Simulation summary

BiO₂Y₂(100) slab [I4/mmm, #139], 7.8 Å film | SevenNet-0 (machine-learned potential) | surface energy: 0.73 J/m2
TaAsP [C2/m], (100) surface, 15.9 Å film | PBE (remark: doubtful: it includes the strain energy of another functional's geometry) | surface energy: 1.58 J/m2
MoNiRu(100) slab [C2/m, #12], 9.3 Å film | WC (remark: doubtful: it includes the strain energy of another functional's geometry) | surface energy: 2.69 J/m2
O₃SnZn(100) slab [C2/m, #12], 12.6 Å film | PET-MAD-S 1.6 (machine-learned potential) | surface energy: 0.75 J/m2